Calculated properties

Calculations on C$_{13}$H$_{15}$NO$_{4}$S (P2$_{1}$) with r2SCAN+rVV10 yield a nearest neighbours (H–N) of 1.02 Å, a nearest neighbours (C–H) of 1.08 Å, a nearest neighbours (C–O) of 1.21 Å, a nearest neighbours (C–N) of 1.33 Å, a nearest neighbours (C–C) of 1.39 Å and a nearest neighbours (C–S) of 1.66 Å. With r2SCAN+rVV10, we obtain for Rb2UNp2S6 (C2/m) a nearest neighbours (U–S) of 2.70 Å, a nearest neighbours (Np–S) of 2.79 Å and a nearest neighbours (Rb–S) of 3.35 Å. Calculations on AgAlSnS$_{4}$ (I-4) with r²SCAN yield a nearest neighbours (Al–S) of 2.26 Å, a nearest neighbours (Sn–S) of 2.42 Å and a nearest neighbours (Ag–S) of 2.56 Å. With r²SCAN, we obtain for Sc$_{2}$InS (R3m) a nearest neighbours (Sc–S) of 2.52 Å and a nearest neighbours (Sc–In) of 3.12 Å. Calculations on TaNb$_{5}$Sn$_{2}$ (P-4m2) with r²SCAN yield a nearest neighbours (Nb–Nb) of 2.56 Å, a nearest neighbours (Ta–Nb) of 2.69 Å and a nearest neighbours (Nb–Sn) of 2.95 Å. Calculations on Mg6AlO8 (Fm-3m) with r²SCAN yield a nearest neighbours (Al–O) of 1.91 Å and a nearest neighbours (Mg–O) of 2.09 Å. Calculations on Pd$_{4}$Ag$_{4}$Au (I4/mmm) with r²SCAN yield a nearest neighbours (Pd–Pd) of 2.75 Å, a nearest neighbours (Pd–Ag) of 2.81 Å and a nearest neighbours (Pd–Au) of 2.86 Å. With r²SCAN, we obtain for Sc$_{4}$Co (I4$_{1}$/amd) a nearest neighbours (Sc–Co) of 2.38 Å. Calculations on SrAu$_{2}$SnGe (P4/nmm) with r²SCAN yield a nearest neighbours (Au–Ge) of 2.51 Å, a nearest neighbours (Au–Sn) of 2.85 Å and a nearest neighbours (Sr–Au) of 3.43 Å. Calculations on CuInCr4S8 (R3m) with r²SCAN yield a nearest neighbours (Cu–S) of 2.29 Å, a nearest neighbours (Cr–S) of 2.32 Å and a nearest neighbours (In–S) of 2.54 Å. With r2SCAN+rVV10, we obtain for In2Te3 (Cm) a nearest neighbours (In–Te) of 2.81 Å. With r²SCAN, we obtain for TiFe$_{4}$Pt (F-43m) a nearest neighbours (Fe–Fe) of 2.39 Å, a nearest neighbours (Fe–Pt) of 2.81 Å and a nearest neighbours (Ti–Fe) of 2.81 Å. Calculations on CrTi2Te6 (P-3m1) with r2SCAN+rVV10 yield a nearest neighbours (Cr–Te) of 2.69 Å and a nearest neighbours (Ti–Te) of 2.77 Å. Calculations on Y$_{2}$ScAs$_{3}$ (I4/mmm) with r²SCAN yield a nearest neighbours (Sc–As) of 2.78 Å and a nearest neighbours (Y–As) of 2.84 Å. Calculations on Ba8Sb4OF2 (I4/mmm) with r2SCAN+rVV10 yield a nearest neighbours (Ba–O) of 2.60 Å, a nearest neighbours (Ba–F) of 2.63 Å, a nearest neighbours (Ba–Sb) of 3.49 Å and a nearest neighbours (Sb–F) of 3.51 Å. With r²SCAN, we obtain for GdNi$_{5}$ (P6/mmm) a nearest neighbours (Ni–Ni) of 2.41 Å and a nearest neighbours (Gd–Ni) of 2.81 Å.